Computed values

| compound | space group | system | theory | remark | result |
|---|---|---|---|---|---|
| PbSi3C3Sn | Pmm2 | - | PET-OMAD-S (machine-learned potential) | - | shear modulus (VRH average) 77.97 GPa; Young's modulus (Voigt–Reuss–Hill average) 192.8 GPa |
| Sr2Zr2O5Te | I422 | at 2 GPa | PET-MAD-S 1.6 (machine-learned potential) | - | average volume per atom 16.6 Å³ per atom |
| Al2AsBi | P3m1 | - | PBE+D3(BJ) | doubtful | elastic tensor component C44 22.62 GPa; VRH Poisson's ratio 0.284; polycrystalline longitudinal sound velocity 4.184 km/s; polycrystalline shear wave velocity 2.298 km/s; θD from the mean sound velocity 253.2 K |
| HfSnS4 | P3m1 | - | PET-OMat-S+D3(BJ) (machine-learned potential) | - | elastic tensor component C44 6.20 GPa; VRH Poisson's ratio 0.265 |
| Mo4SSeTe6 | Pm | - | LDA | - | effective mass of electrons 0.82 m₀ |
| C14 ZrOs2 | - | - | r²SCAN | - | DOS near EF (about ±0.4 eV) 0.854 states/eV per atom |
| Au2PCl | R3m | - | r²SCAN | - | DOS near EF (about ±0.2 eV) 0.274 states/eV per atom; average Fermi velocity 6.182 10⁵ m/s |
| MoWSe2Te2 | P3m1 | - | PBE | - | computed direct band gap 1.117 eV |
| HfGeO4 | Pmmn | - | SCAN | - | reciprocal of the direction-averaged inverse hole effective mass 1.452 m₀ |
| WMoCo6 | P-6m2 | -1% uniaxial strain along [11-20] | vdW-DF2 | - | total magnetic moment per atom 0.23 μ_B/atom |
| MgZn3O4 | Pmm2 | +0.75% biaxial strain in the (001) plane | SCAN | doubtful | reciprocal of the direction-averaged inverse hole effective mass 0.708 m₀ |
| HgGaSeTe | P4/mmm | - | PET-OMAD-S (machine-learned potential) | - | bulk modulus 66 GPa |
| SnPtS3Se | - | freestanding sheet, +1.5% uniaxial strain along a shortest lattice vector | PBEsol | - | computed direct band gap 1.529 eV |
| PdMg3 | Pm-3m | - | PBEsol | - | bulk modulus 67 GPa |
| Cd4HgS5 | P3m1 | - | PBEsol+D3(BJ) | - | computed electronic band gap 0.73 eV |
| Hf2ZrTi2N5 | I4/mmm | - | SCAN | - | DOS near EF (about ±0.2 eV) 0.382 states/eV per atom |